Simulation summary

r²SCAN on HSE06 geometries gives a V(B)-Si(B) pair in c-boron nitride (charge 0, spin 1, about Cs symmetry, nucleus: N with 3 B at 1.50 to 1.52 Å, 2.8 Å from the atom with the most spin, mean of 2 alike) (remark: in a test radical the isotropic part was over 25% off the all-electron value) an isotropic ¹⁴N hfcc of 25.8 MHz and a ¹⁴N anisotropic hyperfine constant b (A∥ = a + 2b) of 11.8 MHz.

HSE06 predicts that C on O's site next to F on O's site in alpha-quartz SiO2 in P3221 (net spin 1 μB at charge +2 and 0 μB at charge +1, in a metastable form at charge +1) (remark: one charge is never the lowest (negative U); the pair isn't bound at some charges; one vibration describes it poorly; such values missed their lab check) has a S (q = +2, from the q = +1 geometry) of 45, a ħΩ (charge +2, +2/+1 configuration coordinate) of 47 meV, a S (q = +1, from the q = +2 geometry) of 55, a ħΩ (charge +1, +2/+1 configuration coordinate) of 37 meV and a PL FWHM (0 K, electron capture, initial charge +2) of 0.57 eV.

r²SCAN+rVV10//rev-vdW-DF2 gives the reaction AlH3Cl* → AlH2Cl* + H* on Al-terminated D023-ZrAl3(110) (remark: this method puts whole depositions too far uphill) a ΔE of reaction with adsorbates at infinite separation of -0.34 eV.

LAK on r²SCAN geometries predicts that an O atom (bonded to 3 Ga at 1.83 to 2.04 Å) in a-In-Ga-O (cation ratio In:Ga = 1:2) (defect-free, quenched sample 8) (remark: such values missed their lab check; a learned potential made the glass) has an oxygen-17 quadrupolar coupling C_Q of 4.47 MHz.

DD-PBE0 on HSE06 geometries gives C on Al's site next to Y on Al's site in α-Al2O3 in R-3c (charge +2, spin 1/2, about C1 symmetry, nucleus: Al with 6 O at 1.82 to 2.00 Å, 1.82 Å from the atom with the most spin) (remark: the isotropic part lacks core polarization) a ²⁷Al isotropic hyperfine coupling constant of -32.4 MHz and a ²⁷Al dipolar hyperfine coupling b (A_∥ = a_iso + 2b) of 1.64 MHz.

PBEsol gives randomly placed Ag atoms on W sites in cubic W (tungsten) in Im-3m (3.0 per 100 lattice sites) a root mean square deviation (RMSD) of atomic positions from the lattice sites of 0.03 Å and an ε₁,max over all cells, relative to the perfect crystal at equal volume, ±2 points of 0.1 %.

RPBE-D3//r²SCAN+rVV10 predicts that MoF6 adsorbed on fluorinated bixbyite In2O3(111), with 3.4 bridging F per nm² (coverage 0.56 per nm², reacted: split into MoOF5 (with O from the surface, on In) and F (on In), 1 Mo-F bond opened) (remark: not checked against measurements; other products may be lower) has an adsorption energy with surface reaction, referenced to the gas-phase molecule (exothermic negative) of -1.85 eV.

r2SCAN gives a V(Si)-P(Si) pair in tetragonal ZrSiO₄ (zirconium orthosilicate) in I4₁/amd (charge -3, Cs symmetry, atom: the defect's P, with 4 O as neighbours) a highest single-atom vibrational wavenumber with all other atoms frozen of 808 cm⁻¹, a single-atom vibrational frequency along the axis of intermediate stiffness with all other atoms frozen of 730 cm⁻¹ and a lowest vibrational wavenumber from the single-atom partial Hessian (all other atoms frozen) of 694 cm⁻¹.

rev-vdW-DF2 predicts that the reaction 2 MoOCl4(g) + 21/2 SiH2Cl2(g) → MoSi2(s) + MoO2Cl2(g) + 3/2 SiCl4(g) + 7 SiHCl3(g) + 7 H2(g) (remark: this method missed its lab check, putting depositions too far uphill) has an electronic reaction energy ΔE_r of -5.69 eV, a reaction free energy at 200 °C with each gas at 1 bar of -7.41 eV, a reaction free energy at 300 °C with each gas at 1 bar of -7.71 eV and a reaction free energy at 400 °C with each gas at 1 bar of -8.02 eV.

PBEsol on r²SCAN geometries gives gallium diffusing by the vacancy mechanism in cubic RuSi (ruthenium monosilicide) in Pm-3m (on Si's site, paired with a vacancy of Si) (remark: not checked against measurements; may not be converged with the cell's size) a binding energy of the solute–vacancy pair (positive values mean binding) of -0.13 eV.

rev-vdW-DF2 predicts that adsorbed OH on Ir(211) (cyclopentadienyl precoverage 1.6 nm⁻²) (1.82 nm² cell) has a minimum adsorbate–surface O–Ir distance of 2.12 Å and an O–H bond length in the adsorbate of 0.98 Å.

r2SCAN predicts that a Liᵢ-Pt(Si) pair in diamond cubic silicon in Fd-3m (net spin 1 μB at charge 0 and 2 μB at charge -1) (remark: the spin is unsure; the carrier changes its orbital on the way; such barriers missed their lab check, and real ones can be far lower) has a classical e⁻ capture barrier (CCD curve crossing, q_initial = 0) of 0.00 eV, a non-radiative electron-capture barrier by Marcus theory, starting from charge state 0 of 0.00 eV and a nonradiative hole capture barrier in the Marcus approximation, charge state -1 before capture of 1.13 eV.